Task: estimate the SevenNet-l3i5 (machine-learned potential) result for a 2D sheet of Hf4S4TeSe3 (remark: doubtful: the cell and its end members may not have kept one structure).
Answer: energy of mixing from HfSTe and HfSSe as such sheets -4.737 meV/atom